r²SCAN with semicore states run on amorphous In-Ga-Zn-O (In:Ga:Zn = 10:1:1), O atom (bonded to 2 In and 1 Ga at 1.85 to 2.23 Å), defect-free, quenched sample 3 (remark: such values missed their lab check; a learned potential made the glass) finished: ¹⁷O quadrupole coupling constant (C_Q) = 3.66 MHz
r²SCAN on r²SCAN+rVV10 geometries run on β-Si3N4(0001) (6.0 NH2/nm², 6.0 NH/nm²), adsorbed product of the step N-H* + N-Hf(NMe2)3* → (N)2Hf(NMe2)2* + HNMe2 (earlier: Hf(NMe2)4 binds at N-H and loses NMe2 as HNMe2), coverage 0.67 per nm² (remark: the product may have lower forms) finished: vacuum level with the adsorbate relative to that of the adsorbate-free surface = 0.28 eV